| formula | symmetry | system | method | remark | result |
|---|---|---|---|---|---|
| ordered MgSe0.5Te0.5(11-20) surface | #156 | 8.8-Å-thick slab | GGA-PBEsol | - | ionization potential 6.0 eV |
| Al2NP | Pmc21 | - | HSE | - | formation energy -0.9 eV per atom |
| IrV2Ti(1 1 0) surface | #216 | 4.3-Å-thick slab | HSE | - | density of states within about 0.2 eV of the Fermi level 0.664 states/eV per atom |
| Zr6BSb2 | #189 | - | TM | doubtful: it includes the strain energy of another functional's geometry | formation energy -0.7 eV per atom |